Computed values

Compound	Space group	Case	Functional	Remark	Energy relative to the ferromagnetic start [meV per Ni atom]
Ni₃TeO₆ (nickel orthotellurate)	R3	spins alternating (10-10) planes	PBE	doubtful: it includes the strain energy of another functional's geometry	-26.36
PdNi₂	I4/mmm	spins alternating (100) planes	WC	doubtful: it includes the strain energy of another functional's geometry	58.79
NiHfO₃	R-3	no spin	PBE+U	doubtful: it includes the strain energy of another functional's geometry	3374
Na₂NiCl₄	I4₁/amd	no spin	PBE	doubtful: it includes the strain energy of another functional's geometry	596.7